Simulation summary

According to DFT-r2SCAN, Cu₃Ag (space group #2) has an Im ε_inter at ħω = 3 eV of 6.0 and an Im ε_inter at ħω = 5 eV of 5.1.

At the DFT-r2SCAN level, VPt₄ (space group #87) shows a d ln μ/d ln V of the magnetic moment μ of 9.97 and a bulk modulus (K) of 244 GPa.